Calculated properties

DFT-r2SCAN gives an In atom (bonded to 5 O; 3.39 Å from the defect) at interstitial H (charge -1; as H on metal; nearest metals Ga at 1.8 Å, In at 1.9 Å, Zn at 3.0 Å, In at 3.4 Å and In at 3.4 Å) in amorphous In-Ga-Zn oxide (In:Ga:Zn = 3:1:1) (remark: such values missed their lab check, which had only other elements; a learned potential made the glass; usually not the lowest form at this charge) a quadrupole coupling C_Q of ¹¹⁵In of 224 MHz and a field-gradient asymmetry η of 0.82. HSE06 on r²SCAN geometries gives an In atom (bonded to 6 O; 3.04 Å from the defect) at interstitial H (charge +1; as a hydroxyl; nearest metals In at 2.6 Å, In at 2.6 Å, Ga at 2.6 Å, Ga at 2.7 Å and In at 3.0 Å) in amorphous oxide with a metal composition of In:Ga:Zn = 3:2:1 (remark: such values missed their lab check, which had only other elements; a learned potential made the glass) a quadrupole coupling C_Q of ¹¹⁵In of 93 MHz. DFT-r2SCAN gives an In atom (bonded to 6 O at 2.13 to 2.27 Å) in amorphous In-Zn oxide (In:Zn = 2:1) (defect-free, quenched sample 7) (remark: such values missed their lab check, which had only other elements; a learned potential made the glass) a quadrupole coupling C_Q of ¹¹⁵In of 155 MHz and a field-gradient asymmetry η of 0.82. DFT-r2SCAN gives an In atom (bonded to 6 O; 3.22 Å from the defect) at an O vacancy holding two H (charge +2; as one H on metal and a hydroxyl; the missing O was bonded to 3 In and 1 Zn; nearest metals In at 2.1 Å, In at 2.3 Å, Zn at 2.3 Å, In at 2.6 Å and Ga at 3.3 Å) in amorphous oxide with a metal composition of In:Ga:Zn = 4:1:1 (remark: such values missed their lab check, which had only other elements; a learned potential made the glass; the sign means little, as η is near 1) a quadrupole coupling C_Q of ¹¹⁵In of -242 MHz and a field-gradient asymmetry η of 0.95.